crystal & functional & remark & log10 of an upper bound on the high-pressure rate constant in s⁻¹ at 200 °C & log10 of an upper bound on the high-pressure rate constant in s⁻¹ at 300 °C & log10 of an upper bound on the high-pressure rate constant in s⁻¹ at 400 °C \\
\hline
gas-phase reaction Mo(CO)5(SMe2) → Mo(CO)4(SMe2) + CO & a collision-limit estimate on CCSD(T)//PBE0-D3(BJ) & not checked against measurements & 1.8 & 4.7 & 6.6 \\
gas-phase reaction CrI2 → CrI + I & a collision-limit estimate on ωB97M(2)//PBE0-D3(BJ) & not checked against measurements & -11.8 & -7.1 & -3.7 \\
gas-phase reaction Al(NMe2)2 → Al(NMe2) + NMe2 & a collision-limit estimate on CCSD(T)//PBE0-D3(BJ) & not checked against measurements & -2.9 & 0.9 & 3.5 \\
gas-phase reaction Nb(SiMe3)F4 → NbF4 + SiMe3 & a collision-limit estimate on r2SCAN-D4//PBE0-D3(BJ) & not checked against measurements & -2.5 & 1.2 & 3.8 \\